Computed values

With optB88-vdW, we obtain for 3R-molybdenum diselenide a volume of 21.4 Å³/atom. With PBEsol, we obtain for Ag2NiSn (space group Pmn21, #31) a volume of 16.1 Å³/atom. Calculations on In8Ga2PNAs8 (space group C2, #5) with LDA yield a volume of 24.9 Å³/atom. Calculations on Hf3Rh3SiGe2 (space group P-6, #174) with PET-MAD-S 1.6 (machine-learned potential) yield a volume of 16.1 Å³/atom. With GFN1-xTB (tight binding), we obtain for SnSi (space group I-4m2) a volume of 27.1 Å³/atom. Calculations on CdCl2-type nickel(II) iodide with rev-vdW-DF2 (remark: not the ground state) yield a volume of 28.9 Å³/atom. With r²SCAN, we obtain for Zr2RuPtNi2Si4 (space group C222, #21) a volume of 14.6 Å³/atom. With PET-MAD-S 1.6 (machine-learned potential), we obtain for BeZnS2 (space group P-4m2, #115) a volume of 16.9 Å³/atom.